formula & space group & functional & volume [Å³ per atom] \\
\hline
SrPtAs & P63/mmc & HSE12s & 23.6 \\